Compound; Space group; System; Method; Bulk modulus [GPa]; expt.
GdMgAgZn; F-43m; -; PBE; 59; -
Sr3Li4Ge2N6; C2/m, #12; -; r2SCAN; 91; -
ZrSrN2; R-3m, #166; -; r2SCAN+rVV10; 166; -
OsTiSi; P-62m, #189; -; r2SCAN; 235; -
Cr3Si-type NiV3; -; no spin; r2SCAN; 216; -
TiYSi; P4/nmm, #129; -; r2SCAN; 93; -
Ce2SbH3; P-3m1, #164; -; r2SCAN; 64; -
MnAs2O6; P-31m, #162; -; r2SCAN+U; 153; -
Au3Cu2K; P6/mmm, #191; -; r2SCAN; 92; -
Pd3CrS4; P42/m; -; r2SCAN; 108; -
BeB2; Cmcm; -; PBE; 174; BeB2 (phase not stated): bulk modulus 163 GPa (ceramic, contains small amount of Be2B, density 2.25 g/cm3)
ScY2H3Te3; P63/mmc, #194; -; r2SCAN+rVV10; 76; -